Calculations on NbN(100) (Fm-3m) deposited on Ni2In3(01-11) (P-3m1) with r2SCAN+rVV10 yield a work of separation per unit area of 1.61 J m⁻², a shortest interfacial contact distance of 1.96 Å and a ΔΦ (film relative to the substrate) of -1.09 eV.